Ti2ZnN MAX phase, arsenic replacing nitrogen (As_N), substituted fraction x = 1/8 | SG4 (remark: doubtful: it includes the strain energy of another functional's geometry) | ΔE_sub 5.28 eV
LiNbO3-type ZnGeO3 [R3c], silicon replacing zinc (Si_Zn), substituted fraction x = 1/8 | r²SCAN+rVV10 (remark: doubtful: it includes the strain energy of another functional's geometry) | ΔE_sub 0.05 eV
α-BiFeO3, hafnium replacing iron (Hf_Fe), substituted fraction x = 1/6 | HSE06 (remark: doubtful: it includes the strain energy of another functional's geometry) | ΔE_sub -4.16 eV
Ru-Ni-Ag-Al compound Ru2NiAgAl6 [C2], mercury replacing aluminum (Hg_Al) (site 4 of 6), substituted fraction x = 1/18 | r²SCAN+SOC (remark: doubtful: it includes the strain energy of another functional's geometry) | ΔE_sub 1.90 eV
Au-Cu-In-Sn compound AuCuInSn3 [P3m1], arsenic replacing tin (As_Sn) (site 4 of 6), substituted fraction x = 1/18 | PBEsol | ΔE_sub 0.20 eV
HP-clinoenstatite MgSiO3, boron replacing silicon (B_Si), substituted fraction x = 1/8 | PBEsol | ΔE_sub 3.72 eV
CaLaAgSi3 [Fmmm], Ga substituting for Si (site 1 of 2), 1 in 12 | r²SCAN+SOC (remark: doubtful: it includes the strain energy of another functional's geometry) | ΔE_sub -0.05 eV
SnGe4Se2Te3 [R3m], antimony replacing selenium (Sb_Se) (site 1 of 2), substituted fraction x = 1/8 | r²SCAN+SOC (remark: doubtful: it includes the strain energy of another functional's geometry) | ΔE_sub 0.72 eV
scandium titanium nitride Sc4TiN4 [I4/m], tungsten replacing scandium (W_Sc), substituted fraction x = 1/16 | BEEF-vdW (remark: doubtful: it includes the strain energy of another functional's geometry) | ΔE_sub 2.73 eV
YAg5 [F-43m], In substituting for Ag (6-fold site), 1 in 20 | HSE06 | ΔE_sub -0.47 eV
magnesium silicide Mg2Si [Fm-3m], selenium replacing silicon (Se_Si), substituted fraction x = 1/16 | vdW-DF (remark: doubtful: it includes the strain energy of another functional's geometry) | ΔE_sub -0.81 eV
Ba2Nb5O9 [P4/mmm], In substituting for Nb (5-fold site), 1 in 10 | rev-vdW-DF2 (remark: doubtful: it includes the strain energy of another functional's geometry) | ΔE_sub 3.00 eV